Computed values

ordered Zn0.8Cd0.2S0.8Se0.2 (space group Cm, monoclinic) was studied in HSE06@PBE, where its computed band gap Eg equals 2.64 eV.

AlCu(101) (space group P4/mmm, tetragonal) (10.7 Å slab) was studied in DFT-PBE, where its computed band gap Eg equals 0.00 eV. In experiments on bulk AlCu (body-centered orthorhombic), the band gap is 0 eV (metallic, no gap).

aluminum nitride(11-20) (4.7 Å slab) was studied in HSE06@PBE, where its computed band gap Eg equals 3.29 eV. When bulk AlN (P63mc) is measured, the band gap is 6.1 eV.

Ga2AlAs3(100) (space group Imm2, orthorhombic) (10.1 Å slab) was studied in DFT-PBEsol, where its computed band gap Eg equals 0.69 eV.